First-principles data

* NaAgC2 in P-6m2: r2SCAN meta-GGA highest phonon frequency at q = 0 for the cell used in the calculation 2007 cm-1
* SnGeC2 in Cmmm: SOGGA11 highest phonon frequency at q = 0 for the cell used in the calculation 773.0 cm-1, alloy formation enthalpy from the P42/mnm parent compounds GeC and SnC 36.33 meV atom⁻¹
* NbIO4F2 in P1: optB88-vdW highest phonon frequency at q = 0 for the cell used in the calculation 835.4 cm-1
* HfPd3 in Pm-3m: MACE-MPA-0 (machine-learned potential) highest phonon frequency at q = 0 for the cell used in the calculation 213.2 cm-1
* Sn4PbS2Se3 in Imm2: PET-OMat-S (machine-learned potential) highest phonon frequency at q = 0 for the cell used in the calculation 190.7 cm-1
* CsNaTe in P4/nmm: PET-MAD-S 1.6 (machine-learned potential) highest phonon frequency at q = 0 for the cell used in the calculation 179.9 cm-1
* Cs2O8IBr in I-4m2: HSE06 hybrid DFT highest phonon frequency at q = 0 for the cell used in the calculation 925.5 cm-1
* AlSbO4 in Cmmm: HSE06 hybrid DFT highest phonon frequency at q = 0 for the cell used in the calculation 827.6 cm-1
* Ag2CuAl in P4/mmm: EAM (force field) (remark: doubtful: it relaxed to a cell whose proportions differ from the given one's by over 8%) highest phonon frequency at q = 0 for the cell used in the calculation 290.1 cm-1
* Hf5Cd in P4/mmm: PET-OMat-S (machine-learned potential) highest phonon frequency at q = 0 for the cell used in the calculation 138.5 cm-1
* LaOsSi3 in Fmm2: PET-OMAD-S (machine-learned potential) highest phonon frequency at q = 0 for the cell used in the calculation 415.6 cm-1
* SnTe in Pnma: DFT-LDA highest phonon frequency at q = 0 for the cell used in the calculation 140.2 cm-1